Simulation summary

- silver aluminum oxide AgAlO₂ (space group Pna2₁): r2SCAN+rVV10 bulk modulus 125 GPa
- tantalum vanadium carbide Ta₅VC₃ (space group P31m): DFT (r2SCAN) bulk modulus 263 GPa
- RhGa3 (space group Cmcm): DFT (r2SCAN) bulk modulus 113 GPa
- lithium indium telluride LiInTe₂ (space group Pmc2₁): r2SCAN+rVV10 bulk modulus 28 GPa
- Sn₂GeTe₃ (space group P3₁): DFT (r2SCAN) bulk modulus 30 GPa
- Li6Os8Ir7 (space group P-3m1): DFT (r2SCAN) bulk modulus 206 GPa
- yttrium aluminum sulfide YAlS₃ (space group Pnma): DFT (r2SCAN) bulk modulus 90 GPa
- Li-Au-Sn compound Li₂AuSn (space group F4̄3m): DFT (r2SCAN) bulk modulus 65 GPa
- BeZr₂Si₂As₂ (space group P4̄m2): DFT-PBEsol bulk modulus 121 GPa
- PrNaGeTeS₂ (space group P3m1): r2SCAN+rVV10 bulk modulus 41 GPa
- titanium tantalum oxide TiTa₂O₇ (space group C2/m): r2SCAN+U bulk modulus 184 GPa
- platinum copper germanide Pt₄Cu₃Ge (space group I4/mmm): DFT (r2SCAN) bulk modulus 213 GPa
- yttrium zirconium tantalum oxide YZr₂TaO₈ (space group P2/c): DFT (r2SCAN) bulk modulus 175 GPa
- ordered Ga₀.₇₅Al₀.₂₅P (space group I4̄2m): DFT (r2SCAN) bulk modulus 88 GPa
- iron aluminum nitride FeAl₃N₄ (space group P6₃mc): DFT-PBEsol bulk modulus 195 GPa
- 2H-TaTe2 (space group P63/mmc): r2SCAN+rVV10 bulk modulus 34 GPa
- actinium manganese oxide Ac₂MnO₄ (space group P4₂/ncm): DFT (r2SCAN) bulk modulus 115 GPa
- CsBaYWO6 (space group F-43m): DFT (r2SCAN) bulk modulus 142 GPa
- platinum silicide Pt₅Si₃ (space group Amm2): DFT-PBEsol bulk modulus 203 GPa
- Sr₃Ge₂O₇ (space group I4/mmm): DFT (r2SCAN) bulk modulus 152 GPa
- LaCuZnP2 (space group P3m1): DFT (r2SCAN) bulk modulus 90 GPa
- manganese iron oxide Mn₂FeO₃ (space group C2/m): r2SCAN+U bulk modulus 160 GPa
- CdAs₂Cl₂ (space group R3̄m): r2SCAN+D4 bulk modulus 23 GPa
- WFe2B2 (space group P4/mbm): DFT (r2SCAN) bulk modulus 274 GPa